a mean-field microkinetic model on RPBE//rev-vdW-DF2 (worse than guessing on published processes) predicts that ABC-type thermal ALD of CoSi2 (A = Co(acac)3, B = SiCl4, C = H2) on CoSi2(111) with Si termination (doses: 10 Pa for 2 s then 100 Pa for 10 s then 100 Pa for 10 s, with 5 s purges, acac: acetylacetonate) (remark: this model missed its lab check; growth from the precursor alone may be false; the model has no sink for the precursor's carbon, so any that stays limits growth; no growth of CoSi2; that may be false, as this functional puts deposition too far uphill) has a net Co growth per cycle (400 °C) of 0.00 atoms/nm² and a net Si growth per cycle (400 °C) of 0.00 atoms/nm².

a mean-field microkinetic model on r²SCAN+rVV10//rev-vdW-DF2 (worse than guessing on published processes) predicts that the Co/Si-terminated CoSi(100) surface dosed with Co(acac)2 and then SiH2I2 during thermal ALD of CoSi (doses: 10 Pa for 2 s then 100 Pa for 10 s, with 5 s purges, acac: acetylacetonate) (remark: this model missed its lab check; growth from the precursor alone may be false; the model has no sink for the precursor's carbon, so any that stays limits growth; some by-products' volatility is assumed; the precursor may be bound too weakly, as this method favours another spin; the slab's lower magnetic state isn't used; no growth of CoSi, with solid SiO2 favoured; that may be false, as this functional puts deposition too far uphill) has a net Co growth per cycle (100 °C) of 0.00 atoms/nm² and a net Si growth per cycle (100 °C) of 0.00 atoms/nm².